DFT results

When Y5TeS4 (C2/m) is calculated with DFT-r2SCAN, the average QTAIM charge of Y is 1.69 e, the average QTAIM charge of Te is -1.47 e and the average QTAIM charge of S is -1.75 e.
When antiperovskite Sc3AlC (Pm-3m) is calculated with DFT-r2SCAN, the average QTAIM charge of Sc is 1.53 e, the average QTAIM charge of Al is -2.22 e and the average QTAIM charge of C is -2.38 e.
We ran r²SCAN+rVV10 on Y2LaSe3 (P-3m1) and found that its average QTAIM charge of La is 1.42 e, its average QTAIM charge of Y is 1.72 e and its average QTAIM charge of Se is -1.62 e.
We ran DFT-r2SCAN on Mg4RhAg2 (R-3m) and found that its average QTAIM charge of Mg is 1.51 e, its average QTAIM charge of Rh is -2.06 e and its average QTAIM charge of Ag is -1.98 e.